freestanding ZrO₂ membrane with (010) faces and 6 cation layers, derived from the polar oIII polymorph (Pca2_1), clean slab at +3% equibiaxial strain, polar axis along [001] / one-shot HSE06 on r²SCAN+rVV10 orbitals and geometries (remark: not checked against measurements; it may have no barrier to the lower form; only metastable; the k-mesh can miss a band edge) / ionization energy averaged over both surfaces: 8.16 eV / depth of the conduction band minimum below the vacuum level, averaged over both faces: 3.12 eV / computed band gap (counting any surface states): 5.0 eV
m-HfO₂ (100) slab in vacuum (P21/c, 6 cation layers), 1 H₂O adsorbed on each surface per 27 Å² cell / HSE06 on r²SCAN+rVV10 geometries (remark: not checked against measurements; sensitive to the arrangement of H; the k-mesh can miss a band edge) / ionization energy averaged over both surfaces: 7.75 eV / depth of the conduction band minimum below the vacuum level, averaged over both faces: 1.94 eV / computed band gap (counting any surface states): 5.8 eV
freestanding Hf₀.₅Zr₀.₅O₂ membrane with (111) faces and 5 cation layers, derived from the polar oIII polymorph (Pca2_1), polar along c, Hf and Zr ordered in alternate layers, after adsorption of 4 H₂O on each face of the 45 Å² cell / one-shot HSE06 on r²SCAN+rVV10 orbitals and geometries (remark: not checked against measurements; some molecules are loosely bound and turn easily; sensitive to the arrangement of H; the k-mesh can miss a band edge) / ionisation energy E_I on the P+ side: 5.37 eV / ionisation potential at the negatively polarised face: 6.82 eV / electron affinity of the positive polar surface: 0.83 eV / electron affinity (negative polarization face): 2.28 eV / computed band gap (counting any surface states): 4.5 eV